First-principles data

B1 MgO with 1 substitutional Be on the Mg sublattice per 16-formula-unit supercell, R3m phase, no external stress
functional: PBEsol
remark: not checked against measurements
softest optical mode frequency at Γ (32 atoms per cell, LO-TO splitting not included): 193 cm-1
frequency of the hardest optical Γ mode in the 32-atom cell with no LO-TO correction: 686 cm-1

Li-Sc co-doped wurtzite ZnO with 25% Li and 25% Sc on the cation sites, 0 GPa, Zn$_{24}$Li$_{12}$Sc$_{12}$O$_{48}$ quasirandom supercell, single configuration
functional: r²SCAN+rVV10
remark: this method missed its lab check
ε∞ (E ⊥ c): 3.78
ion-clamped dielectric constant parallel to c: 3.88